Calculated properties

At the r2SCAN+rVV10 level, a Ga dangling bond (backed by three N) near the interface of SiO2 on the polar faces of Al0.25Ga0.75N (0.6 Å into the Al0.25Ga0.75N from interface 1, the metal face, (0001), of Al0.25Ga0.75N against SiO2, total charge 0, reaction: Ga• + H2 → Ga-H + H) (remark: one path at one site in one model; not checked against measurements) shows an asymptotic reaction energy (separated reactants to separated products) of 1.28 eV.
According to DFT-r2SCAN, an In dangling bond (backed by two P and one O) near the interface of Al2O3 on In-terminated InP(001) (0.4 Å into the InP from interface 2, the lower cation-terminated (001) face of InP against Al2O3, total charge 0, reaction: In• + HCl → In-Cl + H) (remark: one path at one site in one model; may include a change elsewhere in the stack; not checked against measurements) has an asymptotic reaction energy (separated reactants to separated products) of 0.72 eV.